- the aqueous cleavage of the Si-Cl bond of SiH3-Cl by acid hydrolysis with H3O⁺, 3 further explicit waters, etchant at 1 mol/L, associative path: ωB97M-V/SMD//B3LYP-D4 (remark: this method missed its lab check; the change with temperature is unreliable; probably too high, as the hydronium must stay beside the bond) Gibbs free energy barrier at 80 °C (largest rise from the reactants or any preceding minimum) 73.8 kJ/mol, log10 of the Eyring rate constant per bond (s⁻¹) at 80 °C and 1 M etchant 1.9, Gibbs free energy barrier at 160 °C (largest rise from the reactants or any preceding minimum) 88.3 kJ/mol, log10 of the Eyring rate constant per bond (s⁻¹) at 160 °C and 1 M etchant 2.3
- (NH₂ + H)/Si(100)-(2×1) with one pair on every dimer and all pairs oriented alike along the row, band of the bend of SiH bonded to three Si (4 modes per cell) at the reacting site before the step N-H* + MoO2Cl2 → N-MoO2Cl* + HCl, 1.2 nm² cell: rev-vdW-DF2 (remark: not checked against measurements) surface-normal component of the infrared intensity per cell 1.1 km/mol
- oxygen vacancy in amorphous In–Ga–Zn–O (In:Ga:Zn = 1:4:1), Fermi level at the conduction band minimum, against ½O2: HSE (remark: a learned potential made the glass; not checked against measurements) standard deviation over samples of the formation energy at the most stable site, charge +2 0.35 eV, standard deviation over samples of the formation energy at the most stable site, charge 0 0.27 eV
- bare Ru(0001) surface, reaction Ru(dmbd)(CO)3 → C9H9O3Ru* + H* (by C-H scission; Ru(dmbd)(CO)3 = tricarbonyl(2,3-dimethylbutadiene)ruthenium) at a full inhibitor layer of butanal (bound by butanal → C4H7O* + ½ H2; 3.8 per nm²), less one molecule per cell,, 1.57 nm² cell, gas at 10 Pa: transition-state theory on rev-vdW-DF2//r2SCAN+rVV10 (remark: not checked against measurements; with estimated vibrations) log k (base 10, k in s⁻¹) for the surface reaction from the adsorbed state at 250 °C 4.6
- reaction Ti(N(CH3)2)2Cl2(g) + 3/2 Si2H6(g) → TiSi2(s) + 2 CH3NCH2(g) + SiCl2(g) + 11/2 H2(g): RPBE//rev-vdW-DF2 (remark: this method missed its lab check, putting depositions too far uphill) reaction energy without zero-point or thermal corrections 3.77 eV, reaction free energy at 200 °C with each gas at 1 bar -0.20 eV, reaction free energy at 300 °C with each gas at 1 bar -0.91 eV, reaction free energy at 400 °C with each gas at 1 bar -1.63 eV
- rhombohedral ZnInGaO₄ (IGZO) (R3m), substitutional iridium impurity at the gallium site (Ir_{Ga}): DD-RSH-CAM luminescence band width at room temperature for capture of a hole by the defect with charge 0 0.64 eV
- amorphous Ga-Zn oxide (Ga:Zn = 2:1), Ga atom (neighbours O at 1.82, 1.88 and 1.94 Å; H at 1.58 Å; nearest metal Zn at 2.88 Å; 1.58 Å from the defect) at interstitial H (charge -1; as H on metal; nearest metals Ga at 1.6 Å, Ga at 1.9 Å, Ga at 2.6 Å, Zn at 2.7 Å and Zn at 3.2 Å): HSE06 ΔSCF on r2SCAN geometries (remark: not checked against measurements; a learned potential made the glass; usually not the lowest form at this charge; without the cell's charged background, about 0.2 eV higher per unit of positive charge) ΔE_B(Ga 2p) with respect to the pristine-film Ga average 0.19 eV
- heavily doped InGaZnO₄ (R3m) in which 3.1×10²¹ antimony atoms per cm³ replace 25% of the zinc atoms, crystal with Ga and Zn in separate layers, periodic array of neutral dopants, at the undoped r2SCAN lattice, site symmetry m, no spin-orbit coupling: HSE06 on r2SCAN geometries (remark: this method missed its lab check) ΔE_BM (pristine host, rigid-band model, equal electron density) 2.012 eV, optical mass for the same number of electrons added to the frozen bands of the undoped host 0.637 m_0, bare plasma energy for the same number of electrons in the rigid bands of the undoped host 2.58 eV
- AlN(0001) fully covered by NH₂ and NH₃ in a 3:1 ratio, one per top Al site, tetrakis(ethylmethylamido)hafnium adsorbed, 1.00 nm² cell, gas at 10 Pa: transition-state theory on rev-vdW-DF2//r2SCAN+rVV10 (remark: not checked against measurements; crowded by its periodic images; the polar slab has an unscreened field) common logarithm of the fraction of sites occupied by the intact molecule at equilibrium at 250 °C, disregarding reactions -8.3
- the reaction CH3CCHC(CH3)O* → CH3C(CH)O* + CH3C* on Al/Co-terminated CoAl(110): optB88-vdW//rev-vdW-DF2 (remark: the same calculation in rev-vdW-DF2 missed its lab check) reaction barrier measured from the adsorbed reactant 0.46 eV
- gas-phase reaction RuCpMe(CO)2 → RuCp(CO)2 + Me: a collision-limit estimate on ωB97M(2)//PBE0-D3(BJ) (remark: not checked against measurements) log10(k∞,max/s⁻¹) at 200 °C -8.5, log10(k∞,max/s⁻¹) at 300 °C -3.8, log10(k∞,max/s⁻¹) at 400 °C -0.4
- amorphous In-Ga-Zn oxide (In:Ga:Zn = 2:1:1), 12 non-hydroxyl O atoms (those within 4 Å of the defect) at interstitial H (charge +1; as a hydroxyl; nearest metals In at 2.7 Å, In at 2.7 Å, In at 2.8 Å, In at 3.2 Å and Ga at 3.4 Å): r²SCAN (remark: not checked against measurements; a learned potential made the glass; without the cell's charged background, about 0.2 eV higher per unit of positive charge) mean O 1s binding energy shift in the initial-state approximation, relative to the same atoms without the defect 0.13 eV